DFT results

Formula, Symmetry, Functional, Net moment [μB/atom]
trigonal Bi2SbTe3, P-3m1, DFT-r2SCAN, 0.00